With r2SCAN on HSE06 geometries, we obtain for Sc on Hf's site next to W on Hf's site in monoclinic HfO2 [P21/c] (charge +2, spin 1/2, about C1 symmetry, nucleus: O with 1 W at 1.98 Å, 1 Hf at 2.10 Å and 1 Sc at 2.10 Å, 2.75 Å from the atom with the most spin) (remark: in a test radical the isotropic part was over 25% off the all-electron value) a ¹⁷O Fermi contact term of -8.65 MHz and an axial component of the ¹⁷O hyperfine tensor, (A∥ − A_iso)/2 of -6.43 MHz.
Calculations on the point defect Y_Zr in baddeleyite (zirconium(IV) oxide) (charge 0, spin 1/2, about C1 symmetry, nucleus: O with 2 Zr at 2.17 to 2.19 Å and 1 Y at 2.37 Å, with the most spin) with PBEsol on HSE06 geometries (remark: a lower, rearranged state exists) yield a ¹⁷O Fermi contact term of -16.8 MHz, an axial component of the ¹⁷O hyperfine tensor, (A∥ − A_iso)/2 of -70.6 MHz, a CQ(¹⁷O) of -8.08 MHz and a N↑ − N↓ in the atom's Voronoi cell of 0.488 electrons.
With r2SCAN on HSE06 geometries, we obtain for Ge on Y's site next to interstitial H in cubic Y2O3 [Ia-3] (charge -1, spin 1/2, on the Y site with 6 O at a mean 2.28 Å, about C1 symmetry, nucleus: O with 1 H at 0.99 Å and 3 Y at 2.28 to 2.38 Å, 3.23 Å from the atom with the most spin) (remark: this charge is never the stable one; in a test radical the isotropic part was over 25% off the all-electron value) a ¹⁷O Fermi contact term of -40.0 MHz and an axial component of the ¹⁷O hyperfine tensor, (A∥ − A_iso)/2 of -6.76 MHz.
With DD-PBE0 on HSE06 geometries, we obtain for Ge on Al's site next to La on Al's site in alpha-Al2O3 [R-3c] (charge 0, spin 1/2, about C1 symmetry, nucleus: O with 3 Al at 1.87 to 2.00 Å and 1 Ge at 2.15 Å, 2.15 Å from the atom with the most spin) (remark: this charge is never the stable one) a ¹⁷O Fermi contact term of -46.8 MHz, an axial component of the ¹⁷O hyperfine tensor, (A∥ − A_iso)/2 of -9.04 MHz, a CQ(¹⁷O) of 2.30 MHz and a N↑ − N↓ in the atom's Voronoi cell of 0.054 electrons.
Calculations on the point defect Y_Hf in hafnium zirconate [Pc] (polar orthorhombic phase, Hf and Zr in alternate (001) planes, charge +1, spin 1, about C1 symmetry, nucleus: O with 2 Zr at 2.11 to 2.16 Å, 1 O at 2.29 Å and 1 Y at 2.35 Å, 4.38 Å from the atom with the most spin) with DD-PBE0 on HSE06 geometries (remark: a lower, rearranged state exists; the defect's images may have set the spin's place) yield a ¹⁷O Fermi contact term of -25.4 MHz, an axial component of the ¹⁷O hyperfine tensor, (A∥ − A_iso)/2 of -41.7 MHz, a CQ(¹⁷O) of -8.75 MHz and a N↑ − N↓ in the atom's Voronoi cell of 0.531 electrons.
Calculations on Al on Ga's site next to Li on Ga's site in beta-Ga2O3 [C2/m] (charge 0, spin 1, on the Ga site with 4 O at a mean 1.84 Å and the Ga site with 6 O at a mean 2.00 Å, about C1 symmetry, nucleus: O with 2 Ga at 1.89 to 2.01 Å and 1 Li at 1.96 Å, with the most spin) with r2SCAN on HSE06 geometries (remark: in a test radical the isotropic part was over 25% off the all-electron value) yield a ¹⁷O Fermi contact term of -50.1 MHz and an axial component of the ¹⁷O hyperfine tensor, (A∥ − A_iso)/2 of -57.1 MHz.
With DD-PBE0 on HSE06 geometries, we obtain for Tc on Ti's site in rutile TiO2 [P42/mnm] (charge +1, spin 1, about C2 symmetry, nucleus: O with 1 Tc at 1.85 Å and 2 Ti at 2.08 Å, 1.85 Å from the atom with the most spin) a ¹⁷O Fermi contact term of 0.62 MHz, an axial component of the ¹⁷O hyperfine tensor, (A∥ − A_iso)/2 of -7.01 MHz, a CQ(¹⁷O) of 2.39 MHz and a N↑ − N↓ in the atom's Voronoi cell of 0.065 electrons.
With HSE06, we obtain for the Si_Hf–V_Hf pair in hafnium(IV) silicate [I4_1/amd] (charge -1, spin 1/2, about C1 symmetry, nucleus: O with 1 Si at 1.70 Å and 1 Hf at 2.36 Å, with the most spin) a ¹⁷O Fermi contact term of -40.9 MHz, an axial component of the ¹⁷O hyperfine tensor, (A∥ − A_iso)/2 of -130 MHz, a CQ(¹⁷O) of -14.7 MHz, a quadrupolar asymmetry parameter ηQ of 0.36, a N↑ − N↓ in the atom's Voronoi cell of 0.883 electrons and a s-orbital spin population in the atom's PAW sphere of 0.011 electrons.
Calculations on Si on Ge's site next to a vacancy of Ge in rutile GeO2 [P42/mnm] (charge -2, spin 1, about C1 symmetry, nucleus: O with 1 Si at 1.80 Å and 2 Ge at 1.90 to 1.96 Å, 6.33 Å from the atom with the most spin) with HSE06 yield a ¹⁷O Fermi contact term of -13.8 MHz, an axial component of the ¹⁷O hyperfine tensor, (A∥ − A_iso)/2 of -10.0 MHz, a CQ(¹⁷O) of 6.10 MHz, a quadrupolar asymmetry parameter ηQ of 0.07, a N↑ − N↓ in the atom's Voronoi cell of 0.109 electrons and a s-orbital spin population in the atom's PAW sphere of 0.004 electrons.
With PBEsol on HSE06 geometries, we obtain for Rh on Mg's site in MgO [Fm-3m] (charge +2, spin 1/2, about D4h symmetry, nucleus: O with 1 Rh at 1.99 Å and 5 Mg at 2.15 to 2.29 Å, 1.99 Å from the atom with the most spin, mean of 4 alike) a ¹⁷O Fermi contact term of -2.61 MHz, an axial component of the ¹⁷O hyperfine tensor, (A∥ − A_iso)/2 of -13.3 MHz, a CQ(¹⁷O) of -4.86 MHz and a N↑ − N↓ in the atom's Voronoi cell of 0.080 electrons.
Calculations on the F_O–S_O pair in low quartz (silicon(IV) oxide) (charge 0, spin 1/2, about C1 symmetry, nucleus: O with 2 Si at 1.61 Å, 5.04 Å from the atom with the most spin) with r2SCAN on HSE06 geometries (remark: this charge is never the stable one; in a test radical the isotropic part was over 25% off the all-electron value) yield a ¹⁷O Fermi contact term of -4.17 MHz and an axial component of the ¹⁷O hyperfine tensor, (A∥ − A_iso)/2 of -0.55 MHz.
With PBEsol on HSE06 geometries, we obtain for the point defect Os_Ti in antiferrodistortive strontium titanium trioxide (charge +1, spin 3/2, about C1 symmetry, nucleus: O with 1 Os at 1.93 Å, 1 Ti at 2.05 Å and 2 Sr at 2.66 to 2.76 Å, 1.93 Å from the atom with the most spin, mean of 2 alike) (remark: some of the distortion may be the host's own) a ¹⁷O Fermi contact term of -0.69 MHz, an axial component of the ¹⁷O hyperfine tensor, (A∥ − A_iso)/2 of 4.10 MHz, a CQ(¹⁷O) of -3.45 MHz and a N↑ − N↓ in the atom's Voronoi cell of 0.171 electrons.
With PBEsol on HSE06 geometries, we obtain for the Si_La–Sr_La pair in A-type lanthanum sesquioxide (charge +1, spin 1/2, about C1 symmetry, nucleus: O with 5 La at 2.61 to 2.81 Å and 3 O at 2.80 to 2.98 Å, with the most spin) (remark: a lower, rearranged state exists) a ¹⁷O Fermi contact term of -23.4 MHz, an axial component of the ¹⁷O hyperfine tensor, (A∥ − A_iso)/2 of -86.7 MHz, a CQ(¹⁷O) of -9.93 MHz and a N↑ − N↓ in the atom's Voronoi cell of 0.612 electrons.